Formula & System & Method & Remark & Ti 2p3/2 core-level shift with respect to the substrate line [eV] & Initial-state contribution to the Ti 2p3/2 core-level shift relative to the substrate peak [eV] & Final-state contribution to the Ti 2p3/2 core-level shift relative to the substrate peak [eV] \\
\hline
TiN(100) (clean surface) & surface Ti atom (bonded to 5 N, and to C of the adsorbate; 0.1 Å above the adsorbate-free surface's top heavy atom) beside the adsorbed product of the step AlEt3 → AlEt2* + Et*, surface concentration Γ = 0.86 nm⁻² & r²SCAN ΔSCF on r²SCAN+rVV10 geometries & its lab check passed, but had no case like this; the product may have lower forms & 0.35 & 0.28 & 0.07 \\